First-principles data

Within PBEsol+DMFT, Fe1 La1 Mn1 Si2 [I-4m2, no. 119] is found to have a largest screened d-shell local moment in the paramagnetic phase of 2.954 Bohr magnetons and a largest instantaneous d-shell moment m_inst of 3.257 Bohr magnetons.

Within PBEsol+DMFT, Co1 La1 P1 [I4_1md, no. 109] is found to have a largest screened d-shell local moment in the paramagnetic phase of 0.357 Bohr magnetons, a largest instantaneous d-shell moment m_inst of 1.456 Bohr magnetons and a mass enhancement m*/m of 1.468.

As1 Rh1 Se1 [Pmn2_1, no. 31] was studied in PBEsol+DMFT, where its largest screened d-shell local moment in the paramagnetic phase equals 0.000 Bohr magnetons and its largest instantaneous d-shell moment m_inst equals 1.178 Bohr magnetons.

Within PBEsol+DMFT, La2NiO2 [I4/mmm] is found to have a largest screened d-shell local moment in the paramagnetic phase of 0.955 Bohr magnetons and a largest instantaneous d-shell moment m_inst of 1.080 Bohr magnetons.

Within PBEsol+DMFT, Al4 Pt2 Rh1 Ru1 [P4mm, no. 99] is found to have a largest screened d-shell local moment in the paramagnetic phase of 0.062 Bohr magnetons, a largest instantaneous d-shell moment m_inst of 1.352 Bohr magnetons and a mass enhancement m*/m of 1.053.

Hf1 Mo1 O6 W1 [P312, no. 149] was studied in PBEsol+DMFT, where its largest screened d-shell local moment in the paramagnetic phase equals 1.632 Bohr magnetons, its largest instantaneous d-shell moment m_inst equals 2.199 Bohr magnetons and its mass enhancement m*/m equals 2.636.

RhAsS [P213] was studied in PBEsol+DMFT, where its largest screened d-shell local moment in the paramagnetic phase equals 0.034 Bohr magnetons and its largest instantaneous d-shell moment m_inst equals 1.180 Bohr magnetons.

Within PBEsol+DMFT, B1 Ni1 [Pnma, no. 62] is found to have a largest screened d-shell local moment in the paramagnetic phase of 0.049 Bohr magnetons, a largest instantaneous d-shell moment m_inst of 1.056 Bohr magnetons and a mass enhancement m*/m of 1.188.

Nb1 P2 Y1 [R-3m, no. 166] was studied in PBEsol+DMFT, where its largest screened d-shell local moment in the paramagnetic phase equals 0.146 Bohr magnetons, its largest instantaneous d-shell moment m_inst equals 1.753 Bohr magnetons and its mass enhancement m*/m equals 1.117.

Cu1 P1 Pd1 [F-43m, no. 216] was studied in PBEsol+DMFT, where its largest screened d-shell local moment in the paramagnetic phase equals 0.029 Bohr magnetons, its largest instantaneous d-shell moment m_inst equals 0.780 Bohr magnetons and its mass enhancement m*/m equals 1.022.

Within PBEsol+DMFT, Mg1 Rh2 Y2 [Immm, no. 71] is found to have a largest screened d-shell local moment in the paramagnetic phase of 0.037 Bohr magnetons, a largest instantaneous d-shell moment m_inst of 1.125 Bohr magnetons and a mass enhancement m*/m of 1.033.

Within PBEsol+DMFT, wolframite-type NiMoO4 [P2/c] (-1.2% uniaxial strain along [100]) (remark: not the ground state) is found to have a largest screened d-shell local moment in the paramagnetic phase of 1.834 Bohr magnetons and a largest instantaneous d-shell moment m_inst of 1.885 Bohr magnetons.